First-principles data

Q: What does B3LYP-D4/C-PCM give for the second transition state in the aqueous cleavage of the Si-N bond of Si(SiH3)2(NH2)-NHSiH3 (a cluster model of silicon-rich nitride) by water (3 further explicit waters, in pure water, associative path; at this point: 2 H transfers)?
A: The interatomic distance r(Si-N) for the bond to the departing group is 1.860 Å and the imaginary frequency (absolute value) is 839 cm-1.